Computed values

compound & symmetry & method & calculated bandgap energy [eV] & measured \\
\hline
In3GaO6 & R3 & HSEsol & 2.60 & - \\
BiGeS$_{4}$Sb & R3m & r2SCAN+rVV10 & 0.24 & - \\
In$_{4}$N$_{5}$Y & I4/m & DFT-PBEsol & 0.58 & - \\
ferroelectric LiNbO$_{3}$ & R3c & PBE0@PBE & 6.15 & band gap 4.2 eV (trigonal, single crystal) \\